DFT results

We ran RPBE on r2SCAN geometries on Nb on Cu's site in amorphous Cu50Ta50 (mean over sites) (remark: not checked against measurements; a learned potential made the glass; only 1 site gave a value; sites were chosen for an easy hop of the host's atom) and found that its E_bind to an adjacent Cu vacancy (> 0 for attraction) is -0.15 eV and its migration energy for exchange with a neighbouring Cu vacancy is 0.55 eV.
When substitutional lanthanum on an copper site in a-Cu50Zr50 (averaged over the different sites) is calculated with RPBE on r2SCAN geometries (remark: not checked against measurements; a learned potential made the glass; some hops differ from the host atom's; only 1 site gave a value; sites were chosen for an easy hop of the host's atom), the E_bind to an adjacent Cu vacancy (> 0 for attraction) is -0.38 eV.
We ran PBEsol on r2SCAN geometries on substitutional antimony on an copper site in a-Cu50Zr50 (averaged over the different sites) (remark: not checked against measurements; a learned potential made the glass; only 2 sites gave a value; sites were chosen for an easy hop of the host's atom) and found that its E_bind to an adjacent Cu vacancy (> 0 for attraction) is 0.41 eV.
We ran RPBE on r2SCAN geometries on substitutional phosphorus on an copper site in a-Cu50Ta50 (averaged over the different sites) (remark: not checked against measurements; a learned potential made the glass; only 1 site gave a value; sites were chosen for an easy hop of the host's atom) and found that its E_bind to an adjacent Cu vacancy (> 0 for attraction) is 0.14 eV and its migration energy for exchange with a neighbouring Cu vacancy is 1.51 eV.